When LiTlZnSe$_{2}$(010) [C2/m] (thickness t = 8.3 Å) is calculated with PBEsol, the electron affinity is 3.08 eV. When a two-dimensional (2D) nanosheet of ordered GaSe$_{0.5}$S$_{0.5}$ [Pmn2$_{1}$] (layer count 2) is calculated with LDA, the electron affinity is 4.24 eV. We ran HSE06 on the S$_{\mathrm{Hf}}^{×}$ defect in a sheet of Hf$_{2}$TiS$_{6}$ (36-atom host supercell) (remark: doubtful) and found that its electron affinity is 5.01 eV. We ran HSE06 on a sheet of MnCoTe2 [P-4m2] (2 layers) (remark: doubtful) and found that its electron affinity is 4.62 eV. When the (100) surface of GaAl2BN4 [I-4] (4.2 Å film) is calculated with r²SCAN, the electron affinity is 3.61 eV. When Br substituting for I in a sheet of AcPtI (12.5% Br) is calculated with HSE12, the electron affinity is 3.98 eV. We ran HSE06 on the (11-20) surface of CdZn2Se2Te [P3m1] (8.4 Å film) and found that its electron affinity is 3.63 eV. When Sr$_{2}$ZnNAs(010) [P2$_{1}$/m] (thickness t = 8.0 Å) is calculated with r²SCAN, the electron affinity is 2.50 eV. When CaLaCuTe$_{3}$(010) [P2$_{1}$/m] (thickness t = 8.6 Å) is calculated with r²SCAN+rVV10, the electron affinity is 3.21 eV. We ran HSE06 on ordered AlP$_{0.2}$Sb$_{0.8}$(100) [I$\bar{4}$] (thickness t = 14.2 Å) and found that its electron affinity is 4.31 eV. When a two-dimensional (2D) nanosheet of LaPtI is calculated with HISS, the electron affinity is 3.87 eV. When a two-dimensional (2D) nanosheet of ordered AuBr$_{0.5}$I$_{0.5}$ [P4$_{2}$cm] (layer count 4) is calculated with LDA (remark: doubtful), the electron affinity is 3.34 eV. We ran HSEsol on Cu$_{2}$ZrSSeTe(001) [C2/m] (thickness t = 7.0 Å) and found that its electron affinity is 3.66 eV. When the (101) surface of BaMg2Bi2 [I4/mmm] (4.4 Å film) is calculated with PBEsol, the electron affinity is 3.24 eV. When SrCu$_{2}$Se$_{2}$(11$\bar{2}$0) [P$\bar{3}$m1] (thickness t = 10.3 Å) is calculated with HSE06, the electron affinity is 2.52 eV. We ran PBEsol on Ba$_{2}$GeNAs(010) [P2$_{1}$/m] (thickness t = 8.4 Å) and found that its electron affinity is 2.61 eV. We ran PBEsol on MgZn$_{3}$SeTe$_{3}$(010) [Cm] (thickness t = 10.7 Å) and found that its electron affinity is 3.56 eV. We ran r²SCAN+D3(BJ)-ATM on Cu$_{2}$SnSSe$_{2}$(110) [Cmc2$_{1}$] (thickness t = 17.6 Å) and found that its electron affinity is 4.84 eV. When a (11$\bar{2}$0)-oriented slab of MgSn$_{2}$As$_{2}$ (approximately 8 Å thick, indexed in the ordered unit cell, with Zn on the outermost Sn sites) is calculated with HSE06, the electron affinity is 4.59 eV. We ran optB86b-vdW on the (010) surface of lithium azide (LiN$_{3}$) [C2/m] (thickness t = 6.6 Å) and found that its electron affinity is 1.87 eV. We ran PBEsol on calcium pyroniobate(110) [C2/m] (thickness t = 10.9 Å) and found that its electron affinity is 2.77 eV. We ran PBEsol+D3(BJ) on a (11$\bar{2}$0)-oriented slab of SrHgO$_{2}$ (thickness ≈ 12 Å) and found that its electron affinity is 2.38 eV. When RbCo$_{2}$Se$_{2}$(101) [I4/mmm] (thickness t = 7.4 Å) is calculated with HSE06 (remark: doubtful), the electron affinity is 3.25 eV. We ran HISS on TlCdInBr$_{6}$(11$\bar{2}$0) [P312] (thickness t = 10.5 Å) and found that its electron affinity is 3.64 eV.